First-principles data

GeSnO2 (Cmc21) was studied in rVV10, where its hole mass (harmonic mean over directions) equals 1.134 m_e.

monoclinic CdHg5Te6 (No. 5) (+3% (001) biaxial strain, out-of-plane dimension fixed) was studied in DFT-PBE, where its hole mass (harmonic mean over directions) equals 0.697 m_e, its energy relative to the unstrained cell equals 5.810 meV/atom and its mean in-plane stress, positive in tension equals 0.827 GPa.

Within GFN1-xTB (tight binding), a freestanding sheet of MoWS4 (in-plane uniaxial ε = +4.5%, ⊥ shortest lattice translation) is found to have a hole mass (harmonic mean over directions) of 1.012 m_e, an energy relative to the unstrained cell of 16.18 meV/atom and a uniaxial stress, positive in tension of 3.636 N/m.

Within DFT (LDA), cubic BaCaZr2O6 (No. 225) is found to have a hole mass (harmonic mean over directions) of 1.194 m_e.

tetragonal Ca2CdSnCl8 (No. 99) was studied in PBE+D3(BJ) (remark: doubtful), where its hole mass (harmonic mean over directions) equals 3.390 m_e.

orthorhombic HInO2 (No. 31) ((001) plane strained biaxially by -1.2%) was studied in DFT-PBE (remark: doubtful), where its hole mass (harmonic mean over directions) equals 1.402 m_e.

Within DFT-PBEsol, orthorhombic HgMgSeTe (No. 25) is found to have a hole mass (harmonic mean over directions) of 0.148 m_e.

Within r2SCAN+rVV10, cubic CsKAgScCl6 (No. 216) is found to have a hole mass (harmonic mean over directions) of 0.914 m_e.

A freestanding sheet of BiSb3Te6 was studied in GLLB-SC (remark: doubtful), where its hole mass (harmonic mean over directions) equals 0.521 m_e.

Within r2SCAN+D3(BJ), rhombohedral Cd2I3Cl (No. 166) ((0001) plane strained biaxially by +1.6%) is found to have a hole mass (harmonic mean over directions) of 0.681 m_e.

Within PBE+D3(BJ), tetragonal KYBiTaO6 (No. 99) is found to have a hole mass (harmonic mean over directions) of 1.103 m_e.

orthorhombic La2Cl3I3 (No. 38) was studied in r2SCAN+D4 (remark: doubtful), where its hole mass (harmonic mean over directions) equals 0.830 m_e.